cubic Laves phase LaRu2 / r2SCANh / spin moment per La atom: 0.18 μ_B / spin moment per Ru atom: 1.14 μ_B